## OH-terminated α-quartz SiO2(0001) with 9.7 OH nm⁻² as geminal silanols, surface O atom (bonded to H and Si, and to Al of the adsorbate; donating an H bond to O; 0.1 Å below the adsorbate-free surface's top heavy atom) beside intact adsorbed AlMe2Cl, adsorption density 0.70 nm⁻²
PBEsol ΔSCF on r2SCAN+rVV10 geometries results
remark: its lab check passed, but had no case like this
O 1s core-level binding energy (CLBE, from the surface's pre-adsorption vacuum level, aligned to one measured peak): 538.87 eV
ΔBE(O 1s) vs. the substrate peak: 0.89 eV